Simulation summary

According to ωB97X-D3(BJ), gaseous NbF5(thf) (name: pentafluoro(tetrahydrofuran)niobium) has a smallest niobium–fluorine internuclear separation (central atom to ligand) of 1.840 angstrom, a max. central atom-ligand distance d(Nb-F) of 1.878 angstrom, an internuclear separation R(Nb–O) of 2.204 angstrom, a narrowest F–Nb–F angle of 88 degrees, a max. bond angle F-Nb-F of 165 degrees and a smallest F–Nb–O bond angle of 81 degrees.